Ni5Zn (P-62m) by r2SCAN → average Ni Bader charge -0.06 e, average Zn Bader charge 0.31 e
Sr2PdAu7 (P-4m2) by r2SCAN → average Sr Bader charge 1.48 e, average Pd Bader charge -0.11 e, average Au Bader charge -0.41 e
Co9FeO20 (P-1) by r2SCAN+U+rVV10 shifted to the HSE06 gap → refractive index at 589 nm nearly normal to the ab plane 2.59, index of refraction at 20° to the a-axis for a wavelength of 589 nm 3.37, principal refractive index at 589 nm (39° from b) 3.50
monoclinic promethium oxide by HSE06 (remark: 4f levels left out) → theoretical band gap 5.2 eV
VSn2 (Fddd) by r2SCAN → optical absorption per unit volume of a small spherical particle in water between 400 and 700 nm 9.5 μm²/μm³, optical absorption per unit volume of a small spherical particle in water between 700 and 1350 nm 3.9 μm²/μm³
ZrP2S6 (R3) by HSE06 → theoretical smallest direct gap 2.78 eV, theoretical band gap with SOC 2.70 eV
FrIrTeO6 (Imma) by HSE06 → theoretical smallest direct gap 1.40 eV
Ti3Pd2Cu (Cmmm) by r2SCAN → size of the Cu NMR quadrupolar coupling CQ 10.9 MHz, max. NQR freq. (Cu) 5.64 MHz